DFT results

## monoclinic CoZnSi2O6 (space group C2/c, #15)
r²SCAN+U results
min. optical phonon freq. (Γ point): 109 1/cm